## (11-20) BaGe2Pd surface (R-3m, #166), 12.8 Å slab
hybrid DFT (HSE06) results
E_vac − EF: 3.35 eV

## TiZnIn2 (P4/mmm), Ga substituting for Zn, 1 in 8
DFT (r2SCAN) results
energy of substitution: 0.18 eV

## HfNb4C3 (P63/mmc)
PET-MAD-S 1.6 (machine-learned potential) results
VRH shear modulus G: 88.97 GPa
Young's modulus (Voigt–Reuss–Hill average): 230.3 GPa
C11: 341.2 GPa
C12: 118.8 GPa
C13: 109.4 GPa
C33: 322.8 GPa

## CGe6Si (P1, #1), neutral Vac(Ge) (site 6 of 6), 32 atoms/cell
DFT (LDA) results
DOS within ~0.4 eV of EF: 0.240 states/eV per atom

## RuRh (P-3m1), (10-10) surface, 9.3 Å film
DFT-PBEsol results
E_vac − EF: 5.03 eV

## Ag6ZnSn2 (Immm), (110) surface, 5.7 Å film
DFT (r2SCAN) results
mean nearest-neighbour distance: 2.712 Å
z_max − z_min of the slab's atomic positions: 3.215 Å
separation of the closest pair of atoms: 2.644 Å

## BFe6GaIn (P-6, #174)
DFT (r2SCAN) results
volume: 12.5 Å³/atom

## Sc3MnAl3Si2 (P31m), Sb substituting for Si, 1 in 6
DFT (r2SCAN) results
remark: not the ground state; doubtful: the cells may differ in a second way, such as a distortion that only some of them made, so their differences needn't come from the stated change
DOS within ~0.4 eV of EF: 0.440 states/eV per atom
near-EF spin polarization: -22.29 %
maximum local spin moment: 2.521 μB

## Ir3Si (I4/mcm)
SG4 results
remark: doubtful: the average over energy may be far from the value at the Fermi level itself, and can even change the other way
DOS within ~0.4 eV of EF: 0.578 states/eV per atom

## TiPt (P4/mmm), (110) surface, 13.8 Å film
r2SCAN+SOC results
remark: doubtful: it includes the strain energy of another functional's geometry
surface energy γ: 2.28 J m-2

## RuSiZr (Cc, #9), neutral Vac(Si) (next to 3 Ru and 6 Zr), 36 atoms/cell
vdW-DF3-opt1 results
DOS within ~0.4 eV of EF: 0.511 states/eV per atom

## Nb3WMo6 (P21/m), (010) surface, 8.9 Å film
DFT (r2SCAN) results
DOS within ~0.2 eV of EF: 0.736 states/eV per atom

## Al6AsIn2Sb7 (P3m1, #156)
N12-SX results
calculated largest Eg near the Fermi energy: 0.625 eV
calculated energy of the lowest unoccupied state relative to the highest occupied state: 0.625 eV

## Ba2FeNbO6 (Fm-3m, #225)
hybrid DFT (HSE06) results
remark: not the ground state
calculated largest Eg near the Fermi energy: 2.661 eV
calculated energy of the lowest unoccupied state relative to the highest occupied state: 2.661 eV
maximum local spin moment: 4.232 μB

## (1 0 0) EuFeO3 surface (Pnma, #62), 8.0 Å slab
hybrid DFT (HSE06) results
remark: not the ground state; doubtful: the run may have ended in a false, metastable or unconverged electronic or spin state
DOS within ~0.2 eV of EF: 0.337 states/eV per atom
near-EF spin polarization: 100 %

## CdS2Se2Zn3 (Cm, #8)
DFT (r2SCAN) results
hole conductivity effective mass (directional harmonic mean): 0.347 m_e

## Cu2HgGeS2Te2 (Fmm2), (110) surface, 11.6 Å film
DFT-PBEsol results
mean nearest-neighbour distance: 2.328 Å
z_max − z_min of the slab's atomic positions: 11.36 Å
separation of the closest pair of atoms: 2.120 Å

## Sc2Rh5GaB2 (P4/mbm), C substituting for B, 1 in 8
DFT (r2SCAN) results
DOS within ~0.4 eV of EF: 0.264 states/eV per atom

## L12 Ni3Fe (Pm-3m), Ti substituting for Ni, 1 in 24
N12 results
remark: doubtful
DOS within ~0.4 eV of EF: 1.026 states/eV per atom
near-EF spin polarization: -58.02 %
net spin magnetization integrated over the cell: 32.89 μB
maximum local spin moment: 2.725 μB

## Zn2HfGeO6 (R3)
DFT (r2SCAN) results
enthalpy of formation: -2.25 eV atom⁻¹

## Bi3CuHf2 (P-4m2, #115), Hg(Cu), site fraction 1/4
r2SCAN+SOC results
DOS within ~0.4 eV of EF: 0.503 states/eV per atom

## Zr3Se, (110) film, about 8 Å thick, with Ti for the outermost Zr
hybrid DFT (HSE06) results
DOS within ~0.2 eV of EF: 0.445 states/eV per atom
near-EF spin polarization: -22.03 %
maximum local spin moment: 1.508 μB

## Si2GeSn (I212121), neutral Si-on-Ge antisite, 32-atom cell, from the pure elements
SCAN+rVV10 results
remark: doubtful: it includes the strain energy of another functional's geometry
ΔEf: 0.13 eV

## Co5Ni6Pt2Rh3 (C2, #5)
DFT (r2SCAN) results
magnetic moment per atom: 1.13 μ_B/atom